Simulation summary

1. UTl2NaS4 (P2/m): r2SCAN+rVV10 shifted to the HSE06 gap n∞ 2.66, optical dielectric constant 7.09, n(589 nm) 2.96, birefringence Δn at long wavelengths 0.367, birefringence at 589 nm 0.529, photon energy at which the direct absorption coefficient reaches 1 μm⁻¹ 1.92 eV
2. Ba2MnCmO6 (Fm-3m): r2SCAN+U Mn-site μ_spin magnitude (incl. SOC) 2.87 Bohr magnetons, absolute local spin moment on curium including SOC 5.36 Bohr magnetons, total spin magnetic moment with spin-orbit coupling 8.82 μB per formula unit
3. La2CuZnAl6 (P4mm): r2SCAN meta-GGA ħω_p (intraband, unscreened) 3.34 eV, lowest bare plasma energy over all polarisations 2.31 eV, lowest plasmon energy 13.53 eV, localized surface plasmon resonance quality factor −ε1/ε2 at 633 nm 0.02, percentage of solar radiation absorbed by an opaque slab 39 %, daylight transmittance of a 10 nm film 17 %
4. Cu3Ca3Si (C2/m): r2SCAN meta-GGA lightness (L*) 80, a* coordinate in CIELAB color space 1, b* (CIELAB color) 8, C*ab 8
5. In2CoSc5 (Pbam): r2SCAN meta-GGA nearest-neighbour bond length d(Sc–Co) 2.69 Å, nearest-neighbour bond length d(Sc–In) 2.95 Å
6. Ga3Ti4 (P6/mmm): r2SCAN meta-GGA mean atoms-in-molecules (AIM) basin volume for Ti 13.6 Å^3, mean atoms-in-molecules (AIM) basin volume for Ga 18.2 Å^3
7. MnGeF4 (Pmn21): r2SCAN+U energy separation to the next valence band of the same spin 0.00 eV
8. Sr2Ag3AlGe4 (P-4m2): r2SCAN meta-GGA ħω_p (intraband, unscreened) 4.44 eV, lowest bare plasma energy over all polarisations 1.68 eV, lowest plasmon energy 13.13 eV, percentage of solar radiation absorbed by an opaque slab 45 %, daylight transmittance of a 10 nm film 30 %, hyperbolic spectral bandwidth Δ(ħω) 0.30 eV